DFT results

Crystal, Case, Functional, Remark, Result
clean (110) facet of Mo, "MoCl5 adsorbed on a full inhibitor layer of CF3COOH (bound by CF3COOH → C2OF3* + O* + ½ H2; 3.9 per nm²), less one molecule per cell,, A = 1.54 nm², P = 10 Pa", transition-state theory on r²SCAN+rVV10, "not checked against measurements; the inhibitors move aside, over an unknown barrier; with estimated vibrations", "log10 of the fractional coverage of physisorbed or chemisorbed intact molecules in equilibrium with the gas at 400 °C, not counting reactions 0.0"
amorphous Si₃N₄ with surface densities of 4.3 NH₂ and 4.3 NH per nm², "MoO2Cl2 adsorbed on a full inhibitor layer of 1,2,4-triazole (bound by triazole + NH2* → C2H2N3* + NH3; 3.4 per nm²), A = 1.16 nm², P = 10 Pa", transition-state theory on HSE06-D3(BJ)//r²SCAN+rVV10, not checked against measurements; one patch of a glass that a learned potential made; the slab has a lower form; with estimated vibrations, "log10 of the fractional coverage of physisorbed or chemisorbed intact molecules in equilibrium with the gas at 400 °C, not counting reactions -3.7"
bare Ru(0001), "(2,4-dimethylpentadienyl)(ethylcyclopentadienyl)ruthenium adsorbed on a full inhibitor layer of acetylacetone (enol) (bound by Hacac → C5H7O2* + ½ H2; 2.5 per nm²), less one molecule per cell,, 1.57 nm² cell, gas at 10 Pa", transition-state theory on rev-vdW-DF2//r²SCAN+rVV10, not checked against measurements; with estimated vibrations, "log10 of the fractional coverage of physisorbed or chemisorbed intact molecules in equilibrium with the gas at 250 °C, not counting reactions -7.4"
clean (111) facet of Ir, "HfCl4 adsorbed, A = 1.02 nm², P = 10 Pa", transition-state theory on rev-vdW-DF2//r²SCAN+rVV10, this method missed its lab check on desorption, "log10 of the fractional coverage of physisorbed or chemisorbed intact molecules in equilibrium with the gas at 250 °C, not counting reactions 0.0"
a-SiO₂ (4.1 OH/nm²), "1-hexene adsorbed, A = 1.45 nm², P = 10 Pa", transition-state theory on HSE06-D3(BJ)//r²SCAN+rVV10, not checked against measurements; one patch of a glass that a learned potential made; the slab has a lower form, "log10 of the fractional coverage of physisorbed or chemisorbed intact molecules in equilibrium with the gas at 250 °C, not counting reactions -6.1"
bare Cu(111), "HfCl4 adsorbed on a full inhibitor layer of HCOOH (bound by HCOOH → CHO2* + ½ H2; 6.7 per nm²), less one molecule per cell,, 1.48 nm² cell, gas at 10 Pa", transition-state theory on rev-vdW-DF2//r²SCAN+rVV10, not checked against measurements; with estimated vibrations, "log10 of the fractional coverage of physisorbed or chemisorbed intact molecules in equilibrium with the gas at 250 °C, not counting reactions 0.0"
bare W(110), "Hf(NO3)4 adsorbed on a full inhibitor layer of acetic acid (bound by AcOH → C2H3O2* + ½ H2; 7.4 per nm²), 1.48 nm² cell, gas at 10 Pa", transition-state theory on r²SCAN+rVV10, "not checked against measurements; the adsorbed precursor is ionized, so this holds only at about one per cell; with estimated vibrations", "log10 of the fractional coverage of physisorbed or chemisorbed intact molecules in equilibrium with the gas at 250 °C, not counting reactions -5.7"
amorphous Al2O3 with 7.2 OH per nm², "(cyclopentadienyl)indium adsorbed, 1.11 nm² cell, gas at 10 Pa", transition-state theory on HSE06-D3(BJ)//r²SCAN+rVV10, not checked against measurements; one patch of a glass that a learned potential made; the adsorbed molecule has a nearly broken bond; the slab has a lower form, "log10 of the fractional coverage of physisorbed or chemisorbed intact molecules in equilibrium with the gas at 250 °C, not counting reactions -4.0"
amorphous Ta2O5 with 4.7 OH per nm², "bis(ethylcyclopentadienyl)ruthenium adsorbed on a full inhibitor layer of ethanol (bound by EtOH + OH* → C2H5O* + H2O; 4.7 per nm²), 1.27 nm² cell, gas at 10 Pa", transition-state theory on ωB97M-V//r²SCAN+rVV10, not checked against measurements; one patch of a glass that a learned potential made; the slab has a lower form; with estimated vibrations, "log10 of the fractional coverage of physisorbed or chemisorbed intact molecules in equilibrium with the gas at 250 °C, not counting reactions -8.1"
"native oxide of molybdenum, modeled as amorphous MoO₃ with 4.1 OH per nm²", "acetic acid adsorbed, A = 1.46 nm², P = 10 Pa", transition-state theory on HSE06-D3(BJ)//r²SCAN+rVV10, not checked against measurements; one patch of a glass that a learned potential made, "log10 of the fractional coverage of physisorbed or chemisorbed intact molecules in equilibrium with the gas at 250 °C, not counting reactions -5.1"
a-HfO₂ (6.7 OH/nm²), "butanal adsorbed, A = 1.19 nm², P = 10 Pa", transition-state theory on rev-vdW-DF2//r²SCAN+rVV10, not checked against measurements; one patch of a glass that a learned potential made, "log10 of the fractional coverage of physisorbed or chemisorbed intact molecules in equilibrium with the gas at 250 °C, not counting reactions -4.7"
bare C54-TiSi2(001), "MoO2Cl2 adsorbed on a full inhibitor layer of ethanol (bound by EtOH → C2H5O* + H*; 5.1 per nm²), 1.57 nm² cell, gas at 10 Pa", transition-state theory on rev-vdW-DF2//r²SCAN+rVV10, not checked against measurements; it binds more strongly between the inhibitors; rates may be too high at low temperature; the slab has a lower form; with estimated vibrations, "log10 of the fractional coverage of physisorbed or chemisorbed intact molecules in equilibrium with the gas at 400 °C, not counting reactions -9.3"